Simulation summary

We ran HISS on an O vacancy near the interface of Al2O3 on Ge(001) (1.4 Å into the amorphous Al2O3 from interface 1, the upper (001) face of Ge against Al2O3, at a site bonded to 1 Al + 1 Ge) (remark: one site in one model; a metastable level in HSE06; includes a wider rearrangement of the stack; the carrier is trapped on other atoms nearby; not converged with the cell's size; a lower structure may be missing; the same calculation in HSE06 missed its lab check) and found that its E(+2/+1) − EV, with EV of Ge is 0.52 eV.